Computed values

Calculations on YbO(OH) (#11) with DFT-r2SCAN yield a valence-band separation E_v1 − E_v2 within the VBM spin channel of 0.00 eV.

With DFT-r2SCAN, we obtain for Cm2WN4 (#70) a valence-band separation E_v1 − E_v2 within the VBM spin channel of 0.00 eV.

With DFT-r2SCAN, we obtain for NdCrS3 (Pnma) a valence-band separation E_v1 − E_v2 within the VBM spin channel of 0.00 eV.

Calculations on BaCdCoF6 (#163) with r²SCAN+U yield a valence-band separation E_v1 − E_v2 within the VBM spin channel of 0.00 eV and an energy separation between the spin-up and spin-down valence-band maxima of 0.87 eV.